Calculated properties

1. AlMe2(OiPr) adsorbed on Ir(111), with a quarter layer of O in fcc hollows (2×2), adsorbed as the whole molecule, 0.98 per square nanometre: r²SCAN+rVV10 (remark: at best metastable, as a reacted form is lower in r2SCAN+rVV10) shortest bond from adsorbate O to surface Ir 2.13 angstrom, shortest bond from adsorbate Al to surface O 1.86 angstrom, largest change in Al–O bond distance upon adsorption 0.174 angstrom, largest change in C–O bond distance upon adsorption 0.050 angstrom, largest change in Al–C bond distance upon adsorption 0.022 angstrom